Simulation summary

gaseous SiPh(OMe), name: methoxo(phenyl)silicon by ωB97M-V//ωB97X-D3(BJ) → change in the cation's energy on relaxing from the neutral's geometry -0.48 eV, change in the anion's energy on relaxing from the neutral's geometry -0.10 eV